{"compound": "MgGeO3", "space_group": "No. 99", "system": "at 1 GPa", "method": "PBE+D3(BJ)", "a [Å]": 3.485, "c [Å]": 4.649, "density ρ [g/cm^3]": 4.261, "average distance from each atom to its closest neighbor [Å]": 1.863, "minimum first-shell coordination distance d_min of Mg [Å]": 2.082, "longest Mg–neighbour distance in the first coordination sphere [Å]": 2.082, "measured": "MgGeO3 (ilmenite, R-3) at ambient pressure: density = 4.97 g/cm³"}
{"compound": "orthorhombic CaCl2", "space_group": "No. 58", "system": "+1% biaxial strain in the (100) plane", "method": "DFT-PBEsol", "a [Å]": 6.103, "b lattice parameter [Å]": 6.466, "c [Å]": 4.167, "density ρ [g/cm^3]": 2.242, "average distance from each atom to its closest neighbor [Å]": 2.724, "minimum first-shell coordination distance d_min of Cl [Å]": 2.724, "measured": "CaCl2 (Pnnm): a = 6.24, c = 4.2 Å (on the paper's own axes); unstrained CaCl2 (hydrophilite, Pnnm): density = 2.22 g/cm³ (synthetic)"}
{"compound": "In5GaAl2N8", "space_group": "Cm", "system": "-1.2% biaxial strain in the (001) plane", "method": "DFT-r2SCAN", "a [Å]": 22.39, "b lattice parameter [Å]": 3.332, "c [Å]": 5.950, "density ρ [g/cm^3]": 6.252, "average distance from each atom to its closest neighbor [Å]": 1.992, "minimum first-shell coordination distance d_min of In [Å]": 2.091}
{"compound": "MgSn3Cd2O6", "space_group": "No. 99", "system": "at 3 GPa", "method": "rev-vdW-DF2", "a [Å]": 3.964, "c [Å]": 11.68, "density ρ [g/cm^3]": 6.345, "average distance from each atom to its closest neighbor [Å]": 2.171}